Computed values

- 3C-carborundum (F$\bar{4}$3m), substitutional Zn impurity at the C site, charge state +4, Zn relaxed off-center, resembling an interstitial–vacancy pair: HSE06 (remark: from a small supercell, whose images affect the defect strongly) interatomic distance from Zn to each of its 3 nearest C among the neighbours of Zn and of its original site 2.14 angstrom, spring constant for stretching between zinc and each of the 3 closest carbon atoms adjacent to it or to its initial position 4.3 eV/Å², interatomic distance from Zn to each of its 3 nearest Si among the neighbours of Zn and of its original site 2.27 angstrom, spring constant for stretching between zinc and each of the 3 closest silicon atoms adjacent to it or to its initial position 8.4 eV/Å², d(Zn–Si) for the 4th closest Si atom among the neighbours of Zn and of its initial site 3.39 angstrom, Zn–Si bond-stretching force constant (4th closest Si atom among the neighbours of Zn and of its original site) -0.1 eV/Å²
- cubic diamond (carbon), interstitial Zn, charge-neutral: HSE06 (remark: from a small supercell, whose images affect the defect strongly) d$_{NN}$(Zn–C) 1.71 angstrom, radial force constant of the shortest Zn–C pair 28.1 eV/Å², d(Zn–C) for the 2nd closest C atom 1.73 angstrom, bond-stretching force constant between zinc and its 2nd closest carbon atom 31.0 eV/Å², Zn–C distance (3rd to 4th nearest C atoms) 1.78 angstrom, Zn–C stretching force constant for the 3rd to 4th nearest C atoms 23.3 eV/Å²